DFT results

gas-phase ligand exchange Pt(MeCp)(CH3)3 + SiH2Cl2 → Pt(MeCp)(CH3)2Cl + SiH2ClCH3 by ωB97X-D3(BJ) -> newly formed Pt–Cl bond distance in product 1 2.32 Å, first-product Mayer bond order for the newly created Pt–Cl bond 0.79, partial atomic charge (Hirshfeld) on Pt in product 1 0.49 e, Si–C internuclear separation for the new bond in the second-listed product 1.86 Å, Mayer bond order of the second product's new silicon–carbon bond 1.13, Hirshfeld (stockholder) charge on the second product's Si atom 0.35 e
clean Ru(0001), C atom (in C5H5Ru; bonded to H, 2 C and Ru; one of 5 alike) of the adsorbed product of the step RuCp2 → Ru(C5H5)* + C5H5*, coverage 0.99 × 10¹⁴ cm⁻² by r2SCAN+rVV10 (remark: the product may have lower forms) -> r(C-H) 1.08 Å, shortest C–C bond 1.42 Å, maximum bond distance r$_{max}$(C–C) 1.43 Å, r(C-Ru) 2.27 Å, vertical distance above the highest heavy atom of the adsorbate-free surface 3.7 Å
gas-phase dissociative ionization e⁻ + SMe → CH3 + S⁺ + 2 e⁻, parent molecule: methanethiyl radical by r2SCAN-D4//ωB97X-D3(BJ) (remark: not checked against measurements) -> 0 K thermochemical limit for the reaction 13.42 eV
4H-SiC (space group P6$_3$mc), $\mathrm{Zn_{C}}$ center, 4H structure, defect on C_h with net charge +1 and 3 unpaired electrons, carrier scattering not included, mean over crystal directions by r2SCAN + T-matrix and Boltzmann transport (remark: this method missed its lab check on dopants that give free carriers; the defect's scattering is probably a little low; leaves out scattering by the defect's spin or reorientation) -> critical defect concentration for a 10% drop in κ$_L$ at 300 K 1.6e+18 per cm³, critical defect concentration for a 50% drop in κ$_L$ at 300 K 5.1e+19 per cm³